crystal	symmetry	case	method	remark	calculated band gap [eV]	lab value
CaBi2ZrO6	R3	-	GW (G0W0@HSE06)	-	4.54	-
NiCuO6 (nickel copper oxide)	R-3, No. 148	-	PBEsol+DMFT	-	0.00	-
AgCuPS4	I-4, No. 82	under biaxial strain of +1.5% in the (001) plane	LDA	-	0.00	-
ZrB (zirconium boride)	Pnma, No. 62	with the lattice vectors of TiB	LDA	-	0.00	unstrained ZrB (cubic, Fm-3m): band gap 0 eV (a metal, no gap)
Al3Te2Se2	C2/m	+0.75% biaxial strain in the (100) plane	r²SCAN+rVV10	-	0.00	-
Y4P3Bi	Pm-3m, No. 221	pressure: 0.5 GPa	SOGGA	-	0.00	-
Y5Mo2O12 (yttrium molybdenum oxide)	C2/m, No. 12	+3% strain applied along the [100] axis	HSE06	-	1.33	-
intermetallic Ca2Ag2ZnNi7	Pm, No. 6	-	r²SCAN	-	0.00	-
intermetallic CoPtNi3Al3	Amm2, No. 38	under biaxial strain of +1.5% in the (010) plane	HSE06	-	0.00	-
C8H8Br4	P21/c	at 0.5 GPa	HSE06+D3(BJ)	-	4.49	-
FeBr4 (iron bromide)	I-42m, No. 121	-	HSE06+D3(BJ)	-	0.00	-
intermetallic Cu4Ag3Sn3	P3m1, No. 156	under biaxial strain of -3% in the (0001) plane	MS-PBEl	-	0.00	-
LaScWO6 (lanthanum scandium tungsten oxide)	P312, No. 149	-	evGW@r²SCAN	-	5.87	-
CsScMnCl6 (cesium scandium manganese chloride)	P312, No. 149	with the lattice vectors of CsScMnBr6	HSE06	-	4.72	-
AgAu3In4O8 (silver gold indium oxide)	Imm2, No. 44	-	PBEsol	-	0.00	-
intermetallic CrMn2Co	Fm-3m, No. 225	-	LDA (VWN)	doubtful	0.00	-